| crystal | space group | case | functional | remark | result |
|---|---|---|---|---|---|
| otherwise clean Ge(001)-2×1 | - | reaction I* + H* → HI(g) (recombinative desorption) at facing atoms of two dimer rows (Ge-I and Sn-H), 2.56 nm² cell | HSE06-D3(BJ)//r²SCAN+rVV10 | not checked against measurements | net reaction energy to the desorbed, separated products 1.64 eV |
| AlSb | F-43m | S on Sb's site, charge +1 | DFT-r2SCAN | - | S–Al distance to the 4 nearest Al neighbors 2.54 Å; longitudinal force constant Φ_L(S–Al) for the 4 Al atoms nearest to S 1.2 eV/Å² |
| am-InGaZnO4 with a surface OH concentration of 6.9 per nm² | - | N atom (in C8H19N2Ta; bonded to 2 C and Ta) of the adsorbed product of the step O-H* + O-Ta(NtBu)(NEt2)2* → (O)2Ta(NtBu)(NEt2)* + HNEt2 (earlier: Ta(NtBu)(NEt2)3 binds at O-H and loses NEt2 as HNEt2), adsorbed at an areal density of 0.86/nm² | r²SCAN ΔSCF on r²SCAN+rVV10 geometries | not checked against measurements; one small patch, and a learned potential made the glass; the surface is metastable, as it has a lower form; the product may have lower forms | N 1s CLS vs. N bonded to 2 C and Ta in the free Ta(NtBu)(NEt2)3 molecule -0.74 eV; initial-state part of the N 1s shift (relative to N bonded to 2 C and Ta in gaseous Ta(NtBu)(NEt2)3) -0.03 eV; final-state (screening) part of the N 1s shift (relative to N bonded to 2 C and Ta in gaseous Ta(NtBu)(NEt2)3) -0.71 eV |
| a bilayer of α-In2Se3-type Al2Se3 (fourfold side down) in AbBcA AcCbA stacking | - | sites lettered from the bottom, anions in capitals | DFT (LDA) | not checked against measurements; rough, as the gap is nearly or fully closed | energy above the AbBcA BaAcB stacking 57.59 meV per unit cell; interlayer gap Δz between the interfacial atomic planes 3.850 Å; potential step (top vacuum minus bottom vacuum) -3245.4 mV |
| monoclinic HfO2 | P21/c | Al on Hf's site next to Sn on Hf's site, charge 0, spin 1/2, about C1 symmetry, nucleus: O with 1 Al at 1.93 Å and 2 Hf at 2.02 to 2.04 Å, 2.63 Å from the atom with the most spin | DFT-HSE06 | a lower, rearranged state exists | smallest-magnitude principal value of the ¹⁷O hyperfine tensor 1.53 MHz; principal component of A(¹⁷O) with the second-largest magnitude 1.63 MHz; principal component of A(¹⁷O) with the largest absolute value -13.3 MHz; core contribution to the ¹⁷O Fermi contact term 3.87 MHz |
| SiH2I2 + Al(C2H5)3 → SiH2ICH2CH3 + Al(C2H5)2I (gas-phase ligand exchange) | - | - | transition-state theory with Eckart tunneling on r²SCAN-D4//ωB97X-D3(BJ) | not checked against measurements | log₁₀ of the second-order rate constant (cm³ molecule⁻¹ s⁻¹) in the infinite-pressure limit at 100 °C -23.4; log₁₀ of the second-order rate constant (cm³ molecule⁻¹ s⁻¹) in the infinite-pressure limit at 200 °C -21.9; log₁₀ of the second-order rate constant (cm³ molecule⁻¹ s⁻¹) in the infinite-pressure limit at 300 °C -20.9; log₁₀ of the second-order rate constant (cm³ molecule⁻¹ s⁻¹) in the infinite-pressure limit at 400 °C -20.1 |
| hydroxyl-covered (0001) face of alpha-Al2O3 bearing 15.3 bridged OH groups per square nanometre | - | C atom (in a molecule with no bond to the surface; bonded to 2 H and 2 C; one of 2 alike) of intact adsorbed BuOH, adsorbed at an areal density of 0.73/nm² | HSE06 ΔSCF on r²SCAN+rVV10 geometries | not checked against measurements | core-level C 1s binding-energy shift (relative to C bonded to 2 H and 2 C in gaseous BuOH, a mean over 2 such atoms) -0.89 eV |
| ferroelectric o-phase (Pca21) ZrO2 (111) layer between two grounded Ru (0001) contacts | - | 6 cation planes thick, hcp Ru strained to fit the film, abrupt single-domain model, polarization counted from cubic fluorite, with 1/2 F added for each outermost cation at its top interface, polarized toward the top interface, at the interface that the polarization points away from | r²SCAN+rVV10 | not checked against measurements; the film became distorted at an interface | distance along the interface normal from the film's last cations to the 1st electrode layer 2.90 Å; corrugation of the electrode plane nearest the film 0.15 Å; net charge of the nearer electrode half by Bader partitioning, normalised to interface area 1.51 e/nm²; average atoms-in-molecules (AIM) charge q(O) of the film's outermost oxygen -1.25 e; furthest extent of the film's oxygen beyond its last cation layer towards the electrode 0.99 Å |